DFT results

Sr8AsP3Br4 (R-3m)
functional: r2SCAN+rVV10
average volume of strontium atoms by Bader partitioning: 20.6 Å3
average volume of arsenic atoms by Bader partitioning: 44.6 Å3
average volume of phosphorus atoms by Bader partitioning: 42.5 Å3
average volume of bromine atoms by Bader partitioning: 42.3 Å3

Zn(HSeO<sub>3</sub>)<sub>2</sub> (P2<sub>1</sub>/c, monoclinic)
functional: r2SCAN
average volume of zinc atoms by Bader partitioning: 8.8 Å3
average volume of hydrogen atoms by Bader partitioning: 1.5 Å3
average volume of selenium atoms by Bader partitioning: 15.3 Å3
average volume of oxygen atoms by Bader partitioning: 15.0 Å3

BaNd<sub>2</sub>BeO<sub>5</sub> (P2<sub>1</sub>/c, monoclinic)
functional: r2SCAN
average volume of barium atoms by Bader partitioning: 21.1 Å3
average volume of neodymium atoms by Bader partitioning: 15.8 Å3
average volume of beryllium atoms by Bader partitioning: 1.4 Å3
average volume of oxygen atoms by Bader partitioning: 13.4 Å3

RbUCl5 (C2/c)
functional: r2SCAN+U
average volume of rubidium atoms by Bader partitioning: 29.2 Å3
average volume of uranium atoms by Bader partitioning: 19.2 Å3
average volume of chlorine atoms by Bader partitioning: 35.9 Å3